Computed values

optB86b-vdW gives tetragonal MgSc2Zn in P4/mmm a computed Eg of 0.00 eV. HSE06 predicts that tetragonal AgLiO4S in I-4 has a computed Eg of 4.71 eV. optB88-vdW gives the rhombohedral CsLaSTe (11-20) surface in R3m (6.7 Å thick film) a computed Eg of 1.37 eV. HSE12 predicts that a 2D sheet of rhombohedral Bi2GeSe4 in R-3m (thickness 1 layer) has a computed Eg of 1.45 eV. HSE06 gives the rhombohedral Pt3Rh (11-20) surface in R-3m (8.2 Å thick film) a computed Eg of 0.00 eV. PBEsol gives Ta2CrFe3 in R-3m a computed Eg of 0.00 eV. evGW0@PBEsol gives monoclinic BiO2S4Sb3 in Cm a computed Eg of 1.27 eV. PBEsol gives monoclinic Ag3Cu2 in C2/m a computed Eg of 0.00 eV.